amorphous indium gallium oxide with an atomic In:Ga ratio of 1:2, In atom (bonded to 5 O; 3.50 Å from the defect) at an O vacancy holding two H (charge +2; as one H on metal and a hydroxyl; the missing O was bonded to 2 In and 1 Ga; nearest metals Ga at 1.9 Å, In at 2.3 Å, In at 2.4 Å, In at 3.4 Å and Ga at 3.5 Å) by DFT-r2SCAN (remark: not checked against measurements; a learned potential made the glass; includes a lasting rearrangement of the glass; without the cell's charged background, about 0.2 eV higher per unit of positive charge; with the core hole its sign may differ) => initial-state In 1s binding-energy shift (relative to its element's mean in the defect-free film) 0.16 eV, initial-state In 1s binding-energy shift (relative to the same atom without the defect) 0.03 eV
HfO₂ in Pca2₁, point defect In_Hf, spin magnetic moments of 0 and 1 μB in charge states -1 and -2, respectively by DFT-r2SCAN (remark: one charge is never the lowest (negative U); one charge would lose its carrier to a band; the host itself traps this carrier about as well; this method missed its lab check) => transition level above valence band (-1/-2) 5.18 eV, transition level below conduction band (-1/-2) -0.24 eV
clean Rh(111), surface Rh atom (bonded to 9 Rh, and to Mo of the adsorbate; level with the adsorbate-free surface's top heavy atom) beside the adsorbed product of the step MoOCl4 → MoOCl3* + Cl*, surface coverage 1.01 nm⁻² by RPBE ΔSCF on r²SCAN+rVV10 geometries (remark: its lab check passed, but had no case like this; the product may have lower forms) => core-level Rh 3d5/2 binding energy (from the Fermi level, calibrated to one measured line) 307.26 eV, core-level Rh 3d5/2 binding-energy shift (relative to the substrate's own line) 0.04 eV
α-Al₂O₃, nearest-neighbor V_O–Y_Al pair, total magnetic moment 0 μB for q = +2 and 1 μB for q = +1, metastable configuration at q = +2 by DFT-HSE06 (remark: such values missed their lab check) => emission width at 0 K (electron capture at charge +2) 0.73 eV, emission width at 0 K (hole capture at charge +1) 0.73 eV
shorted metal-ferroelectric-metal structure of Pca2_1 Hf₀.₅Zr₀.₅O₂(001) with O-terminated RuO₂(100) as top and bottom electrodes, 8 cation planes thick, ordered alloy, rutile RuO2 strained to fit the film, abrupt single-domain model, polarization counted from cubic fluorite, with 1/2 O added and 1/2 H added for each outermost cation at its top interface, polarized toward the top interface by LDA on r²SCAN+rVV10 geometries (remark: not checked against measurements; sensitive to spin; sensitive to spin in the reference capacitor; the reference film became distorted at an interface) => shift of the top interface's electron barrier from the stoichiometric interface's 1.57 eV
HfSiO4 in I41/amd, Si on Hf's site next to interstitial H, charge 0, spin 1/2, about C1 symmetry, nucleus: O with 1 Si at 1.61 Å and 1 Hf at 2.15 Å, 2.54 Å from the atom with the most spin by DD-PBE0 on HSE06 geometries (remark: this charge is never the stable one; the sign means little, as η is near 1) => quadrupole coupling eQVzz/h of ¹⁷O -2.39 MHz
surface step Al(C₂H₅)₃* + CuI* → Al(C₂H₅)₃I* + Cu* on the Al/Cu-terminated (101) surface of θ-CuAl₂ by harmonic transition-state theory on r²SCAN+rVV10//rev-vdW-DF2 (remark: the same calculation in rev-vdW-DF2 missed its lab check on barriers; only an estimate, as no saddle converged) => log10 of the forward rate constant in s⁻¹ (200 °C, per site at unit coverages) -3.7, log10 of the forward rate constant in s⁻¹ (300 °C, per site at unit coverages) -1.0, log10 of the forward rate constant in s⁻¹ (400 °C, per site at unit coverages) 0.9, log10 of the backward rate constant in s⁻¹ (300 °C, per site at unit coverages) 3.2
gaseous AlFI2, name: fluorodiiodoaluminium by binary-encounter-Bethe (BEB) theory on G0W0 levels//ωB97X-D3(BJ) (remark: not checked against measurements) => electron energy at the peak of the ionization cross section 60 eV
amorphous InGaZnO4 (cooled at 270 K/ps), O atom (bonded to 1 In, 1 Ga and 2 Zn; 2.62 Å from the defect) at an O vacancy with one H 4.0 Å away (charge +1; as H on metal; the missing O was bonded to 1 In and 2 Zn; the metals nearest to the vacant site are Zn at 1.8 Å, In at 2.2 Å, Zn at 2.3 Å, In at 2.8 Å and Ga at 3.1 Å) by HSE06 on r²SCAN geometries (remark: such values missed their lab check; a learned potential made the glass; includes a lasting rearrangement of the glass; the sign means little, as η is near 1) => quadrupole coupling C_Q of ¹⁷O -3.42 MHz
pristine AlN (101̄0) facet, surface N atom (bonded to 3 Al, and to Hf of the adsorbate; 0.2 Å above the adsorbate-free surface's top heavy atom) beside adsorbed HfCp(NMe2)3 (with a ligand detached from its metal), surface coverage 0.59 nm⁻² by PBEsol ΔSCF on r²SCAN+rVV10 geometries (remark: its lab check passed, but had no case like this; partly dissociated, with a bond stretched by over 18%; at best metastable, as a reacted form is lower) => core-level N 1s binding-energy shift (relative to the substrate's own line) 0.14 eV
4H-SiC, nearest-neighbor V_Si–V_C pair, most stable geometry for each charge state by DD-r²SCAN (remark: not checked against measurements) => relaxation volume (charge -1, Fermi level at the valence band top) -0.3 Å³, relaxation volume (charge -1, Fermi level at the conduction band bottom) -0.7 Å³, slope of the formation energy with tensile biaxial strain in the (001) plane (charge -1, Fermi level at the valence band top) 85 meV/%, slope of the formation energy with tensile strain under uniaxial stress along [100] (charge -1, Fermi level at the valence band top, minimum over orientations) -12 meV/%, slope of the formation energy with tensile strain under uniaxial stress along [100] (charge -1, Fermi level at the valence band top, maximum over orientations) 57 meV/%
monolayer of MoS₂ with S replaced by O at 8.6 per nm², recoil ejection of MoO from the surface, E_kick = 18.8 eV away from the surface along its normal, on MoO as a whole incl. bridging ligands, single run, 3 Mo-S, 2 Mo-O and 2 O-Mo anchoring bonds, Mo 1.63 Å below the topmost atom, 1.40 nm² cell, 0 K by r²SCAN molecular dynamics => kinetic energy of the MoO along the normal (at 9.37 fs) 15.92 eV, kinetic energy of the MoO along the normal (at 19.89 fs) 12.37 eV, kinetic energy of the MoO along the normal (at 30.86 fs) 11.33 eV, kinetic energy of the MoO along the normal (at 42.6 fs) 10.38 eV, kinetic energy of the MoO along the normal (at 55.1 fs) 8.50 eV, kinetic energy of the MoO along the normal (at 68.93 fs) 6.23 eV
GeS₂ (amorphous), one Ne atom, most favorable site in one cell, center to nearest glass atom 3.22 Å before insertion, shortest contact after insertion 3.23 Å for Ne–S by r²SCAN on r²SCAN+rVV10 geometries (remark: not checked against measurements; a learned potential made the glass; a lower site may be missing) => solution energy (from the free gas, negative if bound) -0.05 eV
a-In–Ga–Zn–O with cation ratio In:Ga:Zn = 10:1:1, Ga atom (bonded to 4 O at 1.82 to 1.89 Å), pristine, quenched model 5 by r²SCAN with semicore states (remark: such values missed their lab check; a learned potential made the glass) => quadrupole coupling C_Q of ⁷¹Ga -19.5 MHz
monoclinic HfO2(010) between Pt(111) electrodes, added F atom (bonded to 2 Hf at 2.11 to 2.35 Å with an angle of 144°; 2.4 Å into the monoclinic HfO2(010) from the electrode's outer plane) at F on O's site (2.4 Å into the monoclinic HfO2(010) from the electrode's outer plane) in a stack by DFT-r2SCAN (remark: one small model of the interface) => Bader charge of F (ground state) -0.80 e, gain of electrons on the atom with a core hole (in the bands within about 1 eV of the Fermi level) -0.01
the reaction Al(N(CH3)2)(CH3)2* → Al(CH3)2* + N(CH3)2* on Al-terminated D023-ZrAl3(110) by r²SCAN+rVV10//rev-vdW-DF2 (remark: the same calculation in rev-vdW-DF2 missed its lab check) => activation barrier from the adsorbed reactant 1.10 eV, energy of the transition state relative to the gas-phase reactant -1.11 eV
GaN, nearest-neighbor F_N–Be_Ga pair, defect charge +1, Cs point symmetry by HSE06 at r²SCAN's lattice => mean distance from Be to 3 N neighbours (for the defect's Be) 1.710 Å, mean distance from F to 3 Ga neighbours (for the defect's F) 2.122 Å
amorphous Al₂O₃ on an amorphous InGaZn₄O₇ substrate, Al atom (bonded to 4 O at 1.74 to 1.89 Å; 2.6 Å from the defect's centre; 2.2 Å into the amorphous Al2O3 from the interface) at interstitial O (charge 0; 1.4 Å into the amorphous Al2O3 from the interface) in a stack by PBEsol ΔSCF on HSE06 geometries (remark: atoms' shifts narrowly missed their lab check; one small model of the interface; includes a wider rearrangement of the stack; atoms move off their sites; the frozen core made Al's shifts 12% off in test molecules) => core-level Al 2p binding-energy shift (relative to the same atom without the defect) -0.02 eV, initial-state part of the Al 2p shift (relative to the same atom without the defect) -0.02 eV, final-state (screening) part of the Al 2p shift (relative to the same atom without the defect) 0.00 eV
interstitial H near the interface of pseudomorphic Ge on Si(001), 7.3 Å into the Ge from interface 1, bonded to 2 Ge at charge +1, bonded to 1 Ge at charge -1 by DFT-HSE06 (remark: one site in one model) => net spin moment (charge state -1) 0.00 μB, length of the H atom's shortest bond, to Ge (charge state -1) 1.693 Å, intrinsic atomic orbital (IAO) charge of the H atom (charge state -1) -0.19 e
c-In₂O₃, nearest-neighbor V_O–V_In pair, 6-coordinate In site, mean In–O bond length 2.19 Å, spin-only moments 1 μB (charge +2) and 0 μB (charge +1) by DD-r²SCAN (remark: one charge is never the lowest (negative U); such values missed their lab check) => vertical photoionization energy (electron release from charge +1) 2.94 eV
reaction Al(N(CH3)2)3* → Al(N(CH3)2)2* + N(CH3)2* on Al/Ni-terminated NiAl(110) precovered with 3.0 (EtCp) per nm², supercell area of 1.64 nm² by rev-vdW-DF2 (remark: the layer rearranges into a higher form than its reference, and a lower one may exist) => Al-N distance in the transition state (breaking bond) 3.31 Å, magnitude of the transition state's imaginary frequency (rigid slab) 85 cm-1, net Bader charge on the adsorbate in the transition state -0.45 e, zero-point correction to the forward barrier 0.04 eV
Al₈SbAs₇ in F4̄3m, point defect Si_Al, ordered-alloy host, Wyckoff position 16e, coordinated by 3 As and 1 Sb (mean bond length 2.49 Å) by DD-RSH-CAM (remark: this method missed its lab check) => highest stable charge 1 e, lowest stable charge 0.00 e
α-cristobalite SiO₂(101) with OSi(CH3)3 and OH surface densities of 2.4 and 2.4 nm⁻², respectively, band of the antisymmetric Si-C stretch of CH3 bonded to Si (mixed with the rock of CH3 bonded to Si; 3 modes per cell), 1.6 nm² surface cell by DFT-PBEsol (remark: such values missed their lab check in r2SCAN+rVV10; one of several forms of this termination; less sure, as it couples to atoms that were held) => harmonic wavenumber (intensity-weighted mean) 671 cm-1
cyclo[CH(O)CHCHCHCH]* + O* → cyclo[CCHCH(O)CHCH]* + OH* on Ir(100) by optB88-vdW//rev-vdW-DF2 (remark: not checked against measurements) => reaction energy (each species adsorbed separately) 0.36 eV
MoC in P6̄m2, vacancy-mediated migration of gold, substitutional on the C site, paired with V_C by optB86b-vdW on r²SCAN geometries (remark: not checked against measurements; the host rearranges differently round the pair and the lone vacancy) => solute-vacancy binding energy (positive if they attract) 0.84 eV
amorphous indium gallium oxide with an atomic In:Ga ratio of 1:1, O atom (bonded to 2 In and 1 Ga; 3.47 Å from the defect) at interstitial H (charge -1; as a hydroxyl; nearest metals Ga at 2.3 Å, In at 2.6 Å, In at 2.7 Å, Ga at 2.7 Å and Ga at 2.7 Å) by DFT-r2SCAN (remark: not checked against measurements; a learned potential made the glass; metals trap two of the electrons, and in HSE06 such forms are almost never as stable as charge +1; includes a lasting rearrangement of the glass; without the cell's charged background, about 0.2 eV higher per unit of positive charge; with the core hole its sign may differ) => initial-state O 1s binding-energy shift (relative to its element's mean in the defect-free film) 0.24 eV, initial-state O 1s binding-energy shift (relative to the same atom without the defect) 0.34 eV
a-In–Ga–Zn–O with cation ratio In:Ga:Zn = 5:1:3, O atom (bonded to 3 In and 1 Zn; 3.17 Å from the defect) at interstitial H (charge -1; as a hydroxyl; nearest metals Zn at 2.6 Å, In at 2.6 Å, Ga at 2.6 Å, Zn at 2.6 Å and Ga at 2.7 Å) by HSE06 on r²SCAN geometries (remark: such values missed their lab check; a learned potential made the glass; it may ionize in a larger cell; metals trap two of the electrons, and in HSE06 such forms are almost never as stable as charge +1; includes a lasting rearrangement of the glass) => quadrupole coupling C_Q of ¹⁷O 2.42 MHz
bare β-Ga2O3(010), F atom (bonded to 2 Ga of the surface) of reacted MoF6 (split into F4Mo (on Ga and O) and 2 × F (on Ga)), coverage 0.73 per nm² by HSE06 ΔSCF on r²SCAN+rVV10 geometries (remark: not checked against measurements; the surface is metastable, as it has a lower form; other products may be lower) => core-level F 1s binding-energy shift (relative to F bonded to Mo in gaseous MoF6) -2.02 eV
Cu in Fm3̄m, gold impurity atom on the (100) facet, surface: vicinal (9 1̄ 1), unreconstructed, step direction: [011], terrace width: 11.4 Å, line density: 1 Au per 7.6 Å of step, site: step edge, substituting Cu by DFT-PBEsol => height above the unrelaxed step edge 0.12 Å, offset from the unrelaxed step edge towards the lower terrace -0.03 Å, shortest Au-Cu distance 2.57 Å
Al(CH3CH(CH2)CH3)3Cl adsorbed on Al/Cu-terminated η2-CuAl(001) (axes b < c < a) by rev-vdW-DF2 => net Bader charge on the adsorbate -0.96 e, work function change on adsorption (one adsorbate per 1.48 nm²) 0.20 eV, highest harmonic wavenumber of the adsorbate 3002 cm-1
atomic H adsorbed on Al-terminated γ-TiAl(110) precovered with 4.4 N(CH3)2 per nm², supercell area of 1.37 nm² by rev-vdW-DF2 (remark: this method missed its lab check on clean surfaces) => formation energy (against H2(g)) -0.80 eV, change in adsorption energy from the clean surface (positive if weaker) -0.24 eV
wurtzite ZnO (101̄0) slab model (space group P63mc, 6 cation layers, no substrate), 2×1 cell, bare, 1 Ca_Zn per 34 Å² cell, dopants in the second cation layer by LDA on r²SCAN+rVV10 geometries (remark: not checked against measurements) => solution energy (taking up rock-salt CaO and giving off wurtzite ZnO) 0.487 eV per Ca, change on doping in the vacuum-level step (face near the dopants minus far face) 0.20 eV